VK2Br6(111) surface [Fm-3m], film thickness 5.9 Å / PBEsol / surface energy γ 0.1 J/m2
AuCaAs(11-20) surface [P-6m2], film thickness 15.2 Å / HSE12s (remark: doubtful: it includes the strain energy of another functional's geometry) / surface energy γ 0.8 J/m2
Ga3PdSr2(11-20) surface [P-6m2], film thickness 4.3 Å / r2SCAN / surface energy γ 0.9 J/m2
GaMnNi2(100) surface [I4/mmm], film thickness 3.7 Å / PBEsol+SOC / surface energy γ 2.0 J/m2
Ni2NpGe2(100) surface [I4/mmm], film thickness 6.0 Å / SOGGA (remark: not the ground state; doubtful: it includes the strain energy of another functional's geometry) / surface energy γ 1.9 J/m2
Nb2YB6(10-10) surface [P6/mmm], film thickness 4.7 Å / PET-OMat-S (machine-learned potential) / surface energy γ 3.5 J/m2
PdAuAg4 [C2/m], (010) surface, 6.1 Å film / EAM (force field) / surface energy γ 1.1 J/m2
MnCoCaGe2(100) surface [I-4m2], film thickness 7.9 Å / LDA (remark: doubtful: it includes the strain energy of another functional's geometry) / surface energy γ 1.7 J/m2
NiTiSc(001) surface [Pnma], film thickness 7.3 Å / r2SCAN / surface energy γ 1.9 J/m2
RuNiLaGe2(100) surface [I-4m2], film thickness 12.2 Å / HISS (remark: doubtful: it includes the strain energy of another functional's geometry) / surface energy γ 1.6 J/m2
Sc4IrBi2 [I4/mcm], (101) surface, 12.3 Å film / r²SCAN+rVV10+SOC (remark: doubtful: it includes the strain energy of another functional's geometry) / surface energy γ 1.4 J/m2
Ta2Nb2Ru [I4/mmm], (110) surface, 9.0 Å film / HSE06 (remark: doubtful: it includes the strain energy of another functional's geometry) / surface energy γ 2.7 J/m2